DFT results

Ba2MnTeO6 [#225] | HSE06 hybrid DFT (remark: not the ground state) | frequency of the lowest Γ-point optical mode (negative values denote imaginary frequencies) 99.30 cm⁻¹
Al4Se3S2 [#12] | MACE-MPA-0 (machine-learned potential) | frequency of the lowest Γ-point optical mode (negative values denote imaginary frequencies) 98.24 cm⁻¹
InGa4PAs4 [#160] | GFN1-xTB (tight binding) | frequency of the lowest Γ-point optical mode (negative values denote imaginary frequencies) 21.87 cm⁻¹
ordered Mg0.25Zn0.75O [#115] | r2SCAN meta-GGA | frequency of the lowest Γ-point optical mode (negative values denote imaginary frequencies) 104.8 cm⁻¹ | direction-averaged optical dielectric constant 3.877 | polarization-averaged long-wavelength refractive index 1.969
ordered Hf0.5Zr0.5Co2 [#216] | r2SCAN meta-GGA | frequency of the lowest Γ-point optical mode (negative values denote imaginary frequencies) 117.4 cm⁻¹
Ba3B2Ti3O12 [#189], +1.6% biaxial (0001) strain at constant perpendicular cell length | DFT (PBEsol) | frequency of the lowest Γ-point optical mode (negative values denote imaginary frequencies) -135.6 cm⁻¹ | direction-averaged optical dielectric constant 5.031 | polarization-averaged long-wavelength refractive index 2.243 | birefringence (n_e − n_o) 0.186
CdZn2S3 [#9], under 8 GPa pressure | DFT (PBEsol) | frequency of the lowest Γ-point optical mode (negative values denote imaginary frequencies) 41.52 cm⁻¹ | direction-averaged optical dielectric constant 6.204 | polarization-averaged long-wavelength refractive index 2.491
MgSiO3 (magnesium metasilicate) [#155] | PET-OMAD-S (machine-learned potential) | frequency of the lowest Γ-point optical mode (negative values denote imaginary frequencies) 220.1 cm⁻¹ | average lattice thermal conductivity at 300 K 16.15 W m-1 K-1 | basal-plane (⊥ c) lattice thermal conductivity at T = 300 K 13.90 W m-1 K-1 | lattice thermal conductivity in the c direction at 300 K 20.65 W m-1 K-1 | lattice thermal conductivity (κ_xx + κ_yy + κ_zz)/3 at 300 K with one isotope per element 16.34 W m-1 K-1; vs experimental value: MgSiO3 (enstatite, Pbca): thermal conductivity = 4.34 W/(m K) (293 K), thermal conductivity = 4.5 W/(m K) (298 K, average of literature measurements, mostly 20-35 C)